[r2SCAN] MgZnSn in P63/mmc: Drude plasma energy (mean over directions) = 8.236 eV, Drude plasma energy (in the basal plane) = 8.228 eV, Drude plasma energy (along c) = 8.253 eV, resistivity times mean free path, ρλ (mean over directions) = 9.352 10⁻¹⁶ Ω m², resistivity times mean free path, ρλ (in the basal plane) = 9.330 10⁻¹⁶ Ω m², resistivity times mean free path, ρλ (along c) = 9.398 10⁻¹⁶ Ω m²
[PBEsol] Ca2Pd2Si in Immm, on the lattice of La2Pd2Si: Drude plasma energy (mean over directions) = 4.588 eV, resistivity times mean free path, ρλ (mean over directions) = 15.17 10⁻¹⁶ Ω m²
[PBEsol] ScAlSn in I4/mmm: Drude plasma energy (mean over directions) = 3.643 eV, Drude plasma energy (in the basal plane) = 3.596 eV, Drude plasma energy (along c) = 3.736 eV, resistivity times mean free path, ρλ (mean over directions) = 18.26 10⁻¹⁶ Ω m², resistivity times mean free path, ρλ (in the basal plane) = 19.35 10⁻¹⁶ Ω m², resistivity times mean free path, ρλ (along c) = 16.41 10⁻¹⁶ Ω m²
[PBEsol] GeSi2C2Sn in P3m1, shear strain of +1.8% between the [1-100] and [11-20] directions (remark: doubtful): Drude plasma energy (mean over directions) = 3.357 eV
[PBEsol] TaTi2W3 in Amm2 (remark: doubtful): Drude plasma energy (mean over directions) = 5.727 eV
[PBEsol] ScZrRuRh in F-43m: Drude plasma energy (mean over directions) = 3.990 eV, resistivity times mean free path, ρλ (mean over directions) = 17.57 10⁻¹⁶ Ω m², Poisson's ratio (Hill average) = 0.323, longitudinal speed of sound in a polycrystal = 5.614 km/s, transverse speed of sound in a polycrystal = 2.869 km/s, elastic Debye temperature = 375.6 K
[r2SCAN] TiZrGe in P4/nmm, constrained to the TiVGe lattice: Drude plasma energy (mean over directions) = 4.193 eV, Drude plasma energy (in the basal plane) = 4.175 eV, Drude plasma energy (along c) = 4.230 eV, resistivity times mean free path, ρλ (mean over directions) = 13.96 10⁻¹⁶ Ω m², resistivity times mean free path, ρλ (in the basal plane) = 14.42 10⁻¹⁶ Ω m², resistivity times mean free path, ρλ (along c) = 13.13 10⁻¹⁶ Ω m²
[r2SCAN] Y2IrNi3 in R-3m, constrained to the Sc2IrNi3 lattice (remark: doubtful): Drude plasma energy (mean over directions) = 4.120 eV, Drude plasma energy (in the basal plane) = 4.159 eV, Drude plasma energy (along c) = 4.040 eV
[PBEsol] LaGeAl in P-6m2 (remark: doubtful): Drude plasma energy (mean over directions) = 1.952 eV, Drude plasma energy (in the basal plane) = 2.053 eV, Drude plasma energy (along c) = 1.732 eV
[PBEsol] Sr3ZnN in Pm-3m: Drude plasma energy (mean over directions) = 3.003 eV, resistivity times mean free path, ρλ (mean over directions) = 21.87 10⁻¹⁶ Ω m², Poisson's ratio (Hill average) = 0.232, longitudinal speed of sound in a polycrystal = 4.225 km/s, transverse speed of sound in a polycrystal = 2.496 km/s, elastic Debye temperature = 271.9 K
[r2SCAN] BaCoIn3 in Pm-3m: Drude plasma energy (mean over directions) = 2.057 eV, resistivity times mean free path, ρλ (mean over directions) = 38.78 10⁻¹⁶ Ω m²
[PBEsol] Pt2InGa in P4/mmm: Drude plasma energy (mean over directions) = 6.889 eV, Drude plasma energy (in the basal plane) = 6.973 eV, Drude plasma energy (along c) = 6.716 eV, resistivity times mean free path, ρλ (mean over directions) = 9.277 10⁻¹⁶ Ω m², resistivity times mean free path, ρλ (in the basal plane) = 8.784 10⁻¹⁶ Ω m², resistivity times mean free path, ρλ (along c) = 10.45 10⁻¹⁶ Ω m²
[r2SCAN] BaSn2 in Fd-3m: Drude plasma energy (mean over directions) = 3.826 eV, resistivity times mean free path, ρλ (mean over directions) = 27.99 10⁻¹⁶ Ω m²
[PBEsol] Ti3ZnC in Pm-3m: Drude plasma energy (mean over directions) = 3.436 eV, resistivity times mean free path, ρλ (mean over directions) = 13.71 10⁻¹⁶ Ω m², Poisson's ratio (Hill average) = 0.213, longitudinal speed of sound in a polycrystal = 7.753 km/s, transverse speed of sound in a polycrystal = 4.684 km/s, elastic Debye temperature = 639.8 K
[LDA] AuAs in Cmcm (remark: doubtful: it relaxed to a cell whose proportions differ from the given one's by over 8%): Drude plasma energy (mean over directions) = 6.131 eV, resistivity times mean free path, ρλ (mean over directions) = 11.35 10⁻¹⁶ Ω m²
[LDA] TiPtAl2 in P4/mmm (remark: doubtful): Drude plasma energy (mean over directions) = 3.475 eV, Drude plasma energy (in the basal plane) = 3.178 eV
[r2SCAN] LaZnAl in C2/m (remark: doubtful): Drude plasma energy (mean over directions) = 3.398 eV
[PBEsol] BaGe2 (barium digermanide) in R-3m, constrained to the SrGe2 lattice (remark: doubtful: two programs disagree under PBEsol): Drude plasma energy (mean over directions) = 1.928 eV, Drude plasma energy (in the basal plane) = 1.785 eV, resistivity times mean free path, ρλ (mean over directions) = 60.60 10⁻¹⁶ Ω m², resistivity times mean free path, ρλ (in the basal plane) = 67.31 10⁻¹⁶ Ω m²
[BEEF-vdW] D022 NbGa3, under uniaxial strain of +1.6% in the [001] direction (remark: doubtful): Drude plasma energy (mean over directions) = 2.222 eV, Drude plasma energy (along c) = 2.366 eV
[PBEsol] In3NAsSb in P3m1, under uniaxial strain of +1% in the [1-100] direction (remark: doubtful): Drude plasma energy (mean over directions) = 2.085 eV, resistivity times mean free path, ρλ (mean over directions) = 64.80 10⁻¹⁶ Ω m²
[r2SCAN] Sr2Pd in I4/mmm: Drude plasma energy (mean over directions) = 3.223 eV, Drude plasma energy (in the basal plane) = 2.961 eV, Drude plasma energy (along c) = 3.692 eV, resistivity times mean free path, ρλ (mean over directions) = 25.91 10⁻¹⁶ Ω m², resistivity times mean free path, ρλ (in the basal plane) = 28.36 10⁻¹⁶ Ω m², resistivity times mean free path, ρλ (along c) = 22.09 10⁻¹⁶ Ω m²
[r2SCAN] Sc2RuNi in P4/mmm: Drude plasma energy (mean over directions) = 4.317 eV, Drude plasma energy (in the basal plane) = 3.929 eV, Drude plasma energy (along c) = 5.005 eV, resistivity times mean free path, ρλ (mean over directions) = 16.39 10⁻¹⁶ Ω m², resistivity times mean free path, ρλ (in the basal plane) = 18.09 10⁻¹⁶ Ω m², resistivity times mean free path, ρλ (along c) = 13.80 10⁻¹⁶ Ω m²
[r2SCAN] Cu2AgSn2 in P-3m1: Drude plasma energy (mean over directions) = 7.287 eV, Drude plasma energy (in the basal plane) = 6.559 eV, Drude plasma energy (along c) = 8.560 eV, resistivity times mean free path, ρλ (mean over directions) = 10.28 10⁻¹⁶ Ω m², resistivity times mean free path, ρλ (in the basal plane) = 12.35 10⁻¹⁶ Ω m², resistivity times mean free path, ρλ (along c) = 7.698 10⁻¹⁶ Ω m²
[r2SCAN] RhPd3 in I4/mmm, constrained to the RhCu3 lattice (remark: doubtful): Drude plasma energy (mean over directions) = 7.059 eV, Drude plasma energy (in the basal plane) = 7.502 eV, Drude plasma energy (along c) = 6.076 eV
[r2SCAN] AgAl5 in C2/m, on the lattice of NiAl5 (remark: doubtful): Drude plasma energy (mean over directions) = 9.114 eV
[r2SCAN] Sr2Ga3Al in P-6m2: Drude plasma energy (mean over directions) = 3.739 eV, Drude plasma energy (in the basal plane) = 4.208 eV, Drude plasma energy (along c) = 2.555 eV, resistivity times mean free path, ρλ (mean over directions) = 21.54 10⁻¹⁶ Ω m², resistivity times mean free path, ρλ (in the basal plane) = 17.37 10⁻¹⁶ Ω m², resistivity times mean free path, ρλ (along c) = 41.41 10⁻¹⁶ Ω m²
[r2SCAN] BaAg2Ga3 in P6/mmm: Drude plasma energy (mean over directions) = 5.941 eV, Drude plasma energy (in the basal plane) = 5.894 eV, Drude plasma energy (along c) = 6.035 eV, resistivity times mean free path, ρλ (mean over directions) = 13.22 10⁻¹⁶ Ω m², resistivity times mean free path, ρλ (in the basal plane) = 13.22 10⁻¹⁶ Ω m², resistivity times mean free path, ρλ (along c) = 13.23 10⁻¹⁶ Ω m²
[r2SCAN] Sr2PdAgN in P4/mmm (remark: doubtful): Drude plasma energy (mean over directions) = 3.256 eV
[PBEsol] CaNbP in P4/nmm: Drude plasma energy (mean over directions) = 3.424 eV, Drude plasma energy (in the basal plane) = 3.769 eV, Drude plasma energy (along c) = 2.599 eV, resistivity times mean free path, ρλ (mean over directions) = 15.66 10⁻¹⁶ Ω m², resistivity times mean free path, ρλ (in the basal plane) = 13.81 10⁻¹⁶ Ω m², resistivity times mean free path, ρλ (along c) = 21.38 10⁻¹⁶ Ω m²
[r2SCAN] MgSn2 in P-62m: Drude plasma energy (mean over directions) = 7.699 eV, Drude plasma energy (in the basal plane) = 7.889 eV, Drude plasma energy (along c) = 7.304 eV, resistivity times mean free path, ρλ (mean over directions) = 9.571 10⁻¹⁶ Ω m², resistivity times mean free path, ρλ (in the basal plane) = 9.423 10⁻¹⁶ Ω m², resistivity times mean free path, ρλ (along c) = 9.883 10⁻¹⁶ Ω m²
[r2SCAN] TiHf4 in R-3m (remark: doubtful): Drude plasma energy (mean over directions) = 2.943 eV, Drude plasma energy (in the basal plane) = 3.046 eV, Drude plasma energy (along c) = 2.726 eV, resistivity times mean free path, ρλ (mean over directions) = 19.97 10⁻¹⁶ Ω m², resistivity times mean free path, ρλ (in the basal plane) = 18.49 10⁻¹⁶ Ω m², resistivity times mean free path, ρλ (along c) = 23.81 10⁻¹⁶ Ω m²
[PBEsol] RhCu2Al3 in P4/mmm: Drude plasma energy (mean over directions) = 5.772 eV, Drude plasma energy (in the basal plane) = 6.200 eV, Drude plasma energy (along c) = 4.804 eV, resistivity times mean free path, ρλ (mean over directions) = 11.51 10⁻¹⁶ Ω m², resistivity times mean free path, ρλ (in the basal plane) = 10.75 10⁻¹⁶ Ω m², resistivity times mean free path, ρλ (along c) = 13.39 10⁻¹⁶ Ω m²